First-principles data

| Crystal | Case | Theory | Remark | Result |
|---|---|---|---|---|
| the gas-phase reaction AlH3 → AlH2 + H | - | rev-vdW-DF2//PBE0-D3(BJ) | not checked against measurements | ΔH_rxn at 298 K 344.3 kJ mol⁻¹ |
| anosovite-type tantalum(V) nitride | Cl_N, on the 8f site with 3 Ta neighbours at a mean 2.01 Å | HSE06 + a hydrogenic model with r²SCAN's band mass | - | E(2+/+) - E_VBM 2.26 eV; E_CBM - E(2+/+) 0.01 eV; E(+/0) - E_VBM 2.27 eV; E_CBM - E(+/0) 0.00 eV |
| SiO2 on Si0.75Ge0.25(001) strained to Si | Si atom (bonded to 3 O at 1.64 Å and 1 Ge at 2.46 Å; 1.4 Å into the amorphous SiO2 from the interface) in a stack | HSE06 ΔSCF | atoms' shifts narrowly missed their lab check; one small model of the interface; the alloy is an ordered stand-in; the frozen core made Si's shifts 12% too large in test molecules; includes this model's interface dipole | Si 2p binding energy shift relative to the average inside the Si0.75Ge0.25 layer 3.09 eV |
| H adsorbed on clean Ni(110), coverage 17.7 nm⁻² | reaction 1/2 H2(g) → H(surface), 0.68 nm² cell | r²SCAN+rVV10 | this method missed its lab check; its electronic state is in doubt | mean ΔE_rxn from zero up to this coverage -0.48 eV; average reaction energy from 11.8 per nm² to this coverage -0.43 eV |